First-principles data

## Co4 Ge2 Hf1 Si2 Ta2 in Immm, No. 71
DFT-HSE06 results
remark: doubtful: it includes the strain energy of another functional's geometry
mixing energy relative to Ta3Co4Ge2Si2 and Hf3Co4Ge2Si2 in the Immm structure: -17.48 meV/atom